Computed values

| Compound | Symmetry | Case | Method | Magnetization M [μB/atom] | experiment |
|---|---|---|---|---|---|
| Pb2TiRuO6 | Pmm2 | -1.6% biaxial strain in the (001) plane | HSE06 hybrid DFT | 0.20 | - |
| intermetallic AuMn | No. 221 | - | r2SCAN meta-GGA | 0.00 | - |
| Gd2SSe2 | No. 187 | - | DFT (PBE) | 2.80 | - |
| SrLaFe2O6 (strontium lanthanum iron oxide) | No. 123 | - | DFT (PBEsol) | 0.63 | - |
| VWMo2S8 (vanadium tungsten molybdenum sulfide) | No. 187 | - | PBE+D3(BJ) | 0.07 | - |
| PtSnReS6 (platinum tin rhenium sulfide) | No. 156 | - | DFT (PBE) | 0.09 | - |
| cubic perovskite BFO | - | - | DFT (PBE) | 0.58 | BiFeO3 (perovskite): saturation moment per atom 0.01 μB (in a saturating field, 5 K, weak ferromagnetism of canted antiferromagnet, epitaxial film, SQUID magnetometry) |
| intermetallic CoCu | No. 156 | +1% biaxial strain in the (0001) plane, other dimensions held | DFT (PBE) | 0.81 | - |
| CoPd | Pm-3m | - | DFT (PBE) | 1.13 | CoPd (Fm-3m): saturation moment per atom 1.16 μB (extrapolated to 0 K and infinite field, magnetic induction) |
| VAsBr | - | 2D form, on the lattice of TaAsBr | DFT (PBE) | 0.07 | - |
| alpha-cesium chromium trichloride | No. 194 | spins ferromagnetic | DFT (PBE) | 0.80 | - |
| BiMn5Ni2O12 (bismuth manganese nickel oxide) | No. 8 | - | PBE+U | 1.10 | - |
| NaMnO2 | P-1 | - | HSE06 hybrid DFT | 0.00 | - |
| intermetallic Hf2MnCo | No. 139 | - | r2SCAN meta-GGA | 0.10 | - |
| intermetallic MnFe2Co3Ni6 | No. 25 | - | DFT (PBEsol) | 1.35 | - |
| Mn3Fe3GaGe (manganese iron gallium germanide) | No. 99 | +2.25% biaxial strain in the (001) plane | DFT-LDA | 1.71 | - |